Calculated properties

r²SCAN on HSE06 geometries gives a Na substitutional on In (NaIn) in zincblende InP (charge -1, spin 1/2, about C3v symmetry, nucleus: In with 4 P at 2.55 to 2.56 Å, 6.18 Å from the atom with the most spin, mean of 3 alike) (remark: the isotropic part lacks core polarization; in a test radical the isotropic part was over 25% off the all-electron value) an A_iso(¹¹⁵In) of -3.80 MHz and a ¹¹⁵In dipolar hyperfine coupling T (A∥ = A_iso + 2T) of 3.99 MHz.

r²SCAN on HSE06 geometries gives Li on Zn's site next to Sn on Ga's site in InGaZnO4 [P2/m] (Ga and Zn ordered in rows, charge +1, spin 1/2, about C1 symmetry, nucleus: In with 6 O at 2.15 to 2.24 Å, 4.61 Å from the atom with the most spin) (remark: the isotropic part lacks core polarization) an A_iso(¹¹⁵In) of -39.2 MHz and a ¹¹⁵In dipolar hyperfine coupling T (A∥ = A_iso + 2T) of 0.69 MHz.

r²SCAN on HSE06 geometries gives a Sn–O defect pair (Sn_In–Oᵢ) in bixbyite In₂O₃ [Ia3̄] (charge 0, spin 1/2, on the In site with 6 O at a mean 2.19 Å, about C1 symmetry, nucleus: In with 6 O at 2.09 to 2.21 Å, 3.84 Å from the atom with the most spin) (remark: this charge is never the stable one; the isotropic part lacks core polarization) an A_iso(¹¹⁵In) of -48.1 MHz and a ¹¹⁵In dipolar hyperfine coupling T (A∥ = A_iso + 2T) of 3.60 MHz.